Calculated properties

r2SCAN+rVV10 shifted to the HSE06 gap run on ICl3 (P-1) finished: index of refraction at 51° to the a-axis for a wavelength of 589 nm = 1.66, n(589 nm) at 31° from c = 2.63, n (λ = 589 nm, E at 37° to b) = 2.67
r2SCAN shifted to the HSE06 gap run on tetragonal Be1 Ge1 Na2 Se4 (I4̄) finished: no(589 nm) = 2.51, refractive index along the c axis at 589 nm = 2.44
r2SCAN+rVV10 shifted to the HSE06 gap run on C24H36N2O4S2 (P-1) finished: index of refraction at 41° to the a-axis for a wavelength of 589 nm = 1.58, n(589 nm) at 41° from c = 1.75, index of refraction at 50° to the a-axis for a wavelength of 589 nm = 1.79
r2SCAN+U shifted to the HSE06 gap run on monoclinic As2 Mn3 O8 (P2₁/c) finished: real part of the refractive index for E ∥ b at 589 nm = 1.81, n(589 nm) at 44° from c = 1.82, index of refraction at 36° to the a-axis for a wavelength of 589 nm = 1.84
r2SCAN+rVV10 shifted to the HSE06 gap run on orthorhombic Ga2 Se1 Te2 (Imm2) finished: refractive index na at 589 nm = 3.42, real part of the refractive index for E ∥ b at 589 nm = 3.34, refractive index along the c axis at 589 nm = 3.26
r2SCAN+rVV10 shifted to the HSE06 gap run on orthorhombic Cl4 Cu2 Rb1 Tl1 (I222) finished: refractive index na at 589 nm = 1.95, real part of the refractive index for E ∥ b at 589 nm = 1.93, refractive index along the c axis at 589 nm = 1.95
r2SCAN+rVV10 shifted to the HSE06 gap run on SrY2Te4 (P2/m) finished: refractive index at 589 nm for light polarized nearly perpendicular to the ab plane = 2.83, real part of the refractive index for E ∥ b at 589 nm = 3.08, index of refraction at 7° to the a-axis for a wavelength of 589 nm = 3.19
r2SCAN+U shifted to the HSE06 gap run on triclinic F12 K5 Ti2 (P1) finished: n (λ = 589 nm, E at 33° to b) = 1.43, n(589 nm) at 49° from c = 1.43, index of refraction at 42° to the a-axis for a wavelength of 589 nm = 1.44
r2SCAN shifted to the HSE06 gap run on LiCaAl3N4 (I41/a) finished: no(589 nm) = 2.15, refractive index along the c axis at 589 nm = 2.09
r2SCAN+U shifted to the HSE06 gap run on CdCoPu2O8 (Cmmm) finished: refractive index na at 589 nm = 2.64, real part of the refractive index for E ∥ b at 589 nm = 2.30, refractive index along the c axis at 589 nm = 7.37
r2SCAN shifted to the HSE06 gap run on orthorhombic In1 K2 Na3 O4 (Pnnm) finished: refractive index na at 589 nm = 1.75, real part of the refractive index for E ∥ b at 589 nm = 1.74, refractive index along the c axis at 589 nm = 1.74
r2SCAN shifted to the HSE06 gap with spin–orbit coupling run on orthorhombic Bi1 S5 Sb1 Sr2 (Cmc2₁) finished: refractive index na at 589 nm = 3.46, real part of the refractive index for E ∥ b at 589 nm = 3.09, refractive index along the c axis at 589 nm = 3.68